Calculated properties

[r²SCAN] Cr2 Ir1 in Fd-3m, #227: shear modulus = 155 GPa, Young's modulus = 398 GPa
[r2SCAN+rVV10] Bi1 Sc1 Te3 in R3m, #160: exfoliation energy = 22.9 meV/Å², exfoliation energy without the dispersion term = 8.2 meV/Å²
[the study of a defect (r2SCAN+rVV10, against HSE06's band edges)] In3AlAs4 in P-43m, interstitial Cu: defect's formation energy in mid-gap, under the growth that favours it = 0.96 eV, interstitial's formation energy in mid-gap, from its element = 0.96 eV
[HSE06, as a correction to r2SCAN+rVV10] Cd1 Cu2 S1 Sn1 Te3 in Cm, #8, (110)-oriented surface: ionisation energy by HSE06 = 5.20 eV, electron affinity by HSE06 = 4.31 eV
[HSE06] O6 Pb2 Sb1 Sc1 in Imm2, #44: calculated least direct gap = 4.15 eV, calculated band gap with spin-orbit coupling = 3.70 eV, density = 8.32 g/cm³, energy above competing phases = 37 meV/atom
[HSE06] Bi1 Se2 in C2/m, #12: calculated band gap = 1.17 eV
[PBEsol] B3 Mo1 in R-3m, #166, (01-15)-oriented surface: surface energy = 3.47 J/m²
[BEEF-vdW] Cu2 Sn1 Zr1 in P63/mmc, #194, B interstitial (B_i): binding energy of one added B atom = -1.67 eV, volume that one added B atom takes up = 8.2 Å³, change of the cell's net moment with one B atom added = 0.00 μB
[r2SCAN+rVV10] wurtzite-stannite Cu2CdGeS4: electrons' distance to the next band at their edge = 0.71 eV, holes' least distance to the next band, among the states near their edge = 0.00 eV, hole mass in the lightest direction = 0.53 mₑ, hole mass in the heaviest direction = 1.85 mₑ, distance from the holes' edge to the other spin's = 0.00 eV, holes' distance to the next band at their edge = 0.08 eV
[r2SCAN+U] Ba2 O9 V3 in Cc, #9: magnetic moment = 0.00 μB per atom
[r2SCAN+rVV10] Bi2 Yb1 in Cmcm, #63: formation energy = -0.65 eV per atom
[HSE06 with spin-orbit coupling where it matters, at 300 K] Al1 N2 Y1 in Pna21, #33: density-of-states mass of the electrons in HSE06 = 1.27 mₑ
[r2SCAN+rVV10] F48 Mo7 Se1 in Im-3m, #229, (211)-oriented surface: surface energy = 1.07 J/m²
[r2SCAN+rVV10] As1 Ge2 Te3 in Immm, #71: volume = 25.6 Å³ per atom
[r2SCAN+rVV10] Ce3 Pt3 Sb4 in I-43d, #220: formation energy = -1.17 eV per atom
[r2SCAN+rVV10] In1 Sb1 Se1 in Pbam, #55, neutral In vacancy (V_In): change of the net moment by a vacancy = 0.00 μB